Formula; Space group; System; Functional; Remark; Result
the aqueous oxidation of the Si-H bond of Si-H on the dimer of a nine-atom cage cut from Si(100) and capped with H (a cluster model of silicon) by peracetic acid; -; 3 further explicit waters, etchant at 1 mol/L, one-step oxidation; B3LYP-D4/C-PCM; this method missed its lab check; Gibbs free energy rise ΔG (25 °C, between the two barrier-defining points of ωB97M-V) 123.2 kJ/mol
non-crystalline ZrO2 layer over a non-crystalline Al2O3 underlayer; -; "O atom (bonded to 3 Zr at 2.07 to 2.24 Å; 2.3 Å from the defect's centre; 4.7 Å into the amorphous ZrO2 from the other interface) at an O vacancy (charge +2; 5.5 Å into the amorphous ZrO2 from the interface) in a stack"; r2SCAN ΔSCF on HSE06 geometries; "atoms' shifts narrowly missed their lab check; one small model of the interface; includes a wider rearrangement of the stack"; O 1s CLS vs. mean BE inside defect-free a-ZrO2 0.43 eV
hexagonal lanthana; P-3m1, trigonal; C on the O site, net spin 0 μB at charge +6 and 1 μB at charge +5, in a metastable form at charge +6; HISS; "one charge is never the lowest (negative U); an unsure charge correction; such values missed their lab check"; luminescence band width at 0 K for capture of an electron by the defect with charge +6 0.42 eV
amorphous In-Ga-Zn oxide (In:Ga:Zn = 4:1:1); -; "O atom (bonded to 2 In and 1 Ga; 3.20 Å from the defect) at interstitial H (charge -1; as H on metal; nearest metals In at 1.8 Å, In at 3.1 Å, In at 3.4 Å, In at 3.5 Å and In at 3.5 Å)"; HSE06 on r2SCAN geometries; "such values missed their lab check; a learned potential made the glass; usually not the lowest form at this charge"; ¹⁷O C_Q 5.41 MHz
clean (111) facet of bixbyite-structured In2O3; -; "Cl atom (in Cl3Zr; bonded to Zr) of reacted ZrCl4 (split into Cl3Zr (on In and O) and Cl (on In)), coverage 0.56 per nm²"; PBEsol ΔSCF on r2SCAN+rVV10 geometries; "not checked against measurements; other products may be lower"; Cl 2p3/2 core-level shift (CLS) from the line of Cl bound to Zr in gas-phase ZrCl4 -2.32 eV
SiO2(101) (α-cristobalite, 4.9 single silanols/nm²); -; band of the Si-O stretch of OH bonded to Hf and Si (one mode per cell) at the reacting site after the step O-H* + Hf(OEt)4 → O-Hf(OEt)3* + EtOH, 1.6 nm² cell; PBEsol; the product may have lower forms; mean bond distance of the stretching bonds 1.654 angstrom
monoclinic ZrO2(-111) hydroxylated to 4.5 bridged OH groups/nm²; -; "surface Zr atom (bonded to 6 O, and to Cl of the adsorbate; 1.7 Å below the adsorbate-free surface's top heavy atom; one of 2 alike) beside intact adsorbed Si2Cl6, coverage 0.75 per nm²"; r2SCAN+rVV10; "partly dissociated, with a bond stretched by over 18%; a bond of the surface opens"; "minimum Zr–O bond length 2.00 angstrom; length of the longest zirconium–oxygen bond 2.30 angstrom; interatomic distance of the Zr-Cl bond (substrate to adsorbate) 2.66 angstrom"
c-silicon; -; substitutional Sb complexed with substitutional Se, charge 0, spin 1/2, about C3v symmetry, nucleus: Si with 4 Si at 2.36 Å, 5.8 Å from the atom with the most spin, mean of 6 alike; HSE06; "probably depends on the cell's size; the isotropic part lacks core polarization"; "Fermi-contact hyperfine coupling a for silicon-29 -20.9 MHz; anisotropic part b of the silicon-29 hyperfine interaction (where A∥ = a + 2b) -0.44 MHz"
substitutional B on an Si site at the coincidence interface between tetragonal MoSi2(110) and Ti(0001); -; substituting for Si 0.5 Å from the interface plane, one solute atom per 0.71 nm², matched at 4:9 surface cells, rotated by 0.1°, Ti strained by 2.8% and 2.5%; r²SCAN; "not checked against measurements; an idealized interface, with no sites tried inside the Ti; a lower structure may exist; a lower, rearranged form isn't counted"; solute segregation energy, referenced to a substitutional site in bulk MoSi2 (negative values favour segregation) -0.32 eV
shorted capacitor of tetragonal (P42/nmc) HfO2 (100) between O-ended IrO2(100) electrodes; -; 8 cation planes thick, clamped to the polar phase's lattice, pseudocubic indices, fourfold axis in the plane along the polar phase's long axis, rutile IrO2 strained to fit the film, abrupt single-domain model, at the narrower of its two interfaces; r2SCAN+rVV10; "not checked against measurements; the electrode is strained by up to 5.1%; the film didn't stay uniform, so its phase and any polarization are only the starting ones; an electrode reconstructed; the film reconstructed here"; "number of contacts per unit area between film Hf and electrode Ir atoms 15.3 per nm²; shortest distance from a film hafnium atom to an electrode iridium atom 2.78 angstrom; average Hf(film)–Ir(electrode) contact distance 3.39 angstrom"
CH3CCHC(CH2)O adsorbed on Al/Cu-terminated θ-CuAl2(101); -; -; rev-vdW-DF2; this method missed its lab check; formation energy taking CH4(g), H2O(g) and H2(g) as reference states 4.47 eV
Hf(NMe2)4 adsorbed on a free monolayer of MoSe2; -; coverage 0.66 per nm², intact; rev-vdW-DF2//r2SCAN+rVV10; not checked against measurements; electronic adsorption energy ΔE_ads, exothermic negative -0.65 eV
ordered Hf0.5Zr0.5O2; Pc, monoclinic; C on the O site complexed with Si on the Hf site, polar orthorhombic phase, Hf and Zr in alternate (001) planes, charge -1, spin 1/2, on the O site with 2 Hf and 2 Zr at a mean 2.19 Å, about C1 symmetry; HSE06; this charge is never the stable one; "total spin population on the C atoms 0.70 electrons; total spin population on the Hf atoms 0.04 electrons; total spin population on the O atoms 0.18 electrons; total spin population on the Si atoms 0.00 electrons; total spin population on the Zr atoms 0.07 electrons"
diffusion of the interstitial C along the coincidence interface of Al-terminated θ-CuAl2(001) with Ta-terminated WC-type TaN(0001); -; matched at 3:15 surface cells, rotated by 15°, TaN strained by 0.1% and -3.7%; PBEsol; "the same calculation in r2SCAN missed its lab check; an idealized interface; some host atoms leave their sites in the lowest form"; "activation energy for migration along [010] 1.21 eV; activation energy for migration along [-100] 1.21 eV; migration barrier along the easiest direction, referenced to bulk 0.50 eV; migration barrier in the easiest direction minus the bulk's, plus the segregation energy -0.01 eV"
fluorine interstitial defect in amorphous In-Ga-Zn oxide of metal composition In:Ga:Zn = 1:2:1; -; at a site where it rests at charge -1 as a fluoride ion, with F bonded to Zn at 1.97 Å, Ga at 1.99 Å, Zn at 2.10 Å, Fermi level at the conduction band minimum, against ½F2; HISS; "a learned potential made the glass; not checked against measurements; one site in one model"; E_form, charge state -1 -3.91 eV
(0001)-oriented wurtzite Zn0.67Mg0.33O between short-circuited titanium-terminated TiC(111) electrodes; -; 8 cation planes thick, ordered alloy with zigzag chains of the rarer cation, rock-salt TiC strained to fit the film, single domain; r2SCAN+rVV10; "this method missed its lab check; the electrode is strained by up to 6.1%; an interface reacted; carriers spilled into the film in r2SCAN+rVV10, so barriers and fields reflect a pinned band edge, not the interface; includes any change in the interface's bonding"; "Φn(P away from electrode) − Φn(P toward electrode) -1.26 eV; effective screening length λ_eff -0.063 angstrom"